We ran PBEsol on SrPdH6 (R-3m) and found that its atomic volume is 9.9 Å³/atom.
We ran HSE06 on Ba3AlO5 (I4/mcm) and found that its atomic volume is 16.8 Å³/atom.
When Hg4S3Se (I4/mmm) is calculated with optB88-vdW, the atomic volume is 22.7 Å³/atom.
When Ag7Sn (Fm-3m) (+0.5% biaxial strain in the (111) plane) is calculated with PBEsol, the atomic volume is 17.5 Å³/atom.
When ZrTiTe4 (P2/m) is calculated with LDA, the atomic volume is 26.2 Å³/atom.
We ran r2SCAN+D3(BJ) on Ag2ZnSiSSe3 (Cm) (-2.4% biaxial strain in the (100) plane) and found that its atomic volume is 22.2 Å³/atom.
We ran PBEsol on NiSn4 (I4/mmm) (-1.2% biaxial strain in the (001) plane) and found that its atomic volume is 22.8 Å³/atom.
We ran HISS on Ru2CO (I41/amd) (remark: doubtful: it relaxed to a cell whose proportions differ from the given one's by over 8%) and found that its atomic volume is 10.2 Å³/atom.